Simulation summary

r2SCAN gives MnYCaGe2 in Cmcm a site magnetic moment (max.) of 3.85 Bohr magnetons, a net magnetization of 0.00 T, a magnitude of the spin polarisation of the Fermi-level density of states of 0.0 % and a lowest energy among non-FM spin configurations, referenced to FM of -337.9 meV per magnetic atom.

r2SCAN predicts that PtFe2Ge in F-43m has a site magnetic moment (max.) of 3.07 Bohr magnetons, a net magnetization of 1.24 T, a magnitude of the spin polarisation of the Fermi-level density of states of 9 % and a lowest energy among non-FM spin configurations, referenced to FM of 82 meV per magnetic atom.

As measured, SrSO4 (Pnma) has a formation enthalpy of -1453.1 kJ/mol (298 K). r2SCAN gives SrSO4 (strontium sulfate) in Cmcm an E_f of -2.4 eV atom⁻¹.

HSE06 predicts that tetragonal spinel cobalt manganite has a HSE06 band gap of 2.66 eV.

r2SCAN+U+rVV10 gives Fe5Ca2O10 in C2/m an E_f of -2.0 eV atom⁻¹.

r2SCAN+U predicts that VCr3O6 in P-1 has an E_f of -2.4 eV atom⁻¹.

r2SCAN+U predicts that Hf2MnSrO6 in Pmn2_1 has a net spin moment of 0.0 Bohr magnetons per atom.

HSE06 predicts that AuLu8Li7O16 in Pm has an average volume per atom of 12 Å3/atom.